When interstitial F in diamond cubic Si in Fd-3m (in its lowest form at each charge) is calculated with HSE06, the (+1/-1) charge transition level above the VBM at -1.5% hydrostatic volume change is 0.769 eV, the (+1/-1) charge transition level above the VBM at +1.5% hydrostatic volume change is 0.845 eV, the defect level (+1/-1) above Ev with -2% biaxial strain in the (001) plane, in the energetically preferred orientation is 0.651 eV, the defect level (+1/-1) above Ev with +2% biaxial strain in the (001) plane, in the energetically preferred orientation is 0.705 eV, the (+1/-1) charge transition level above the VBM at -1% strain under uniaxial stress along [110], most favorable defect orientation is 0.741 eV and the (+1/-1) charge transition level above the VBM at +1% strain under uniaxial stress along [110], most favorable defect orientation is 0.805 eV. When a W_Hf center in hafnium(IV) oxide in Pca2₁ (ground-state structure at each charge state q) is calculated with HSE06 (remark: the supercell may bias an open shell's anisotropy; not checked against measurements), the (+2/+1) charge transition level above the VBM at -1.5% hydrostatic volume change is 2.988 eV, the (+2/+1) charge transition level above the VBM at +1.5% hydrostatic volume change is 3.023 eV, the thermodynamic transition level ε(+2/+1) relative to the valence band maximum under -2% biaxial strain in the (001) plane is 2.942 eV, the CTL (+2/+1) referenced to the valence band edge at -1% strain, uniaxial loading along [100] is 2.950 eV and the CTL (+2/+1) referenced to the valence band edge at +1% strain, uniaxial loading along [100] is 3.051 eV. We ran HSE06 on Hᵢ-Cᵢ in 4H-carborundum in P6₃mc (ground-state structure at each charge state q) (remark: not checked against measurements) and found that its (0/-1) charge transition level above the VBM at -1.5% hydrostatic volume change is 2.578 eV, its (0/-1) charge transition level above the VBM at +1.5% hydrostatic volume change is 2.614 eV, its thermodynamic transition level ε(0/-1) relative to the valence band maximum under -2% biaxial strain in the (001) plane is 2.660 eV, its thermodynamic transition level ε(0/-1) relative to the valence band maximum under +2% biaxial strain in the (001) plane is 2.376 eV, its (0/-1) charge transition level above the VBM at -1% strain under uniaxial stress along [100], most favorable defect orientation is 2.616 eV and its (0/-1) charge transition level above the VBM at +1% strain under uniaxial stress along [100], most favorable defect orientation is 2.556 eV. We ran HSE06 on Fᵢ-Mg_Ga in hexagonal gallium mononitride (ground-state structure at each charge state q) (remark: not checked against measurements) and found that its (-1/-2) charge transition level above the VBM at -1.5% hydrostatic volume change is 1.385 eV, its (-1/-2) charge transition level above the VBM at +1.5% hydrostatic volume change is 1.404 eV, its thermodynamic transition level ε(-1/-2) relative to the valence band maximum under -2% biaxial strain in the (001) plane is 1.374 eV, its thermodynamic transition level ε(-1/-2) relative to the valence band maximum under +2% biaxial strain in the (001) plane is 1.268 eV, its (-1/-2) charge transition level above the VBM at -1% strain under uniaxial stress along [100], most favorable defect orientation is 1.360 eV and its (-1/-2) charge transition level above the VBM at +1% strain under uniaxial stress along [100], most favorable defect orientation is 1.370 eV. When Sn on In's site next to a vacancy of In in InGaZnO4 in P2/m (with its cations ordered, in its lowest form at each charge) is calculated with HSE06 (remark: the supercell may bias an open shell's anisotropy; not checked against measurements), the (-1/-2) charge transition level above the VBM at -1.5% hydrostatic volume change is 1.251 eV, the (-1/-2) charge transition level above the VBM at +1.5% hydrostatic volume change is 1.284 eV, the thermodynamic transition level ε(-1/-2) relative to the valence band maximum under -2% biaxial strain in the (001) plane is 1.327 eV, the thermodynamic transition level ε(-1/-2) relative to the valence band maximum under +2% biaxial strain in the (001) plane is 1.193 eV, the CTL (-1/-2) referenced to the valence band edge at -1% strain, uniaxial loading along [100] is 1.282 eV and the CTL (-1/-2) referenced to the valence band edge at +1% strain, uniaxial loading along [100] is 1.251 eV.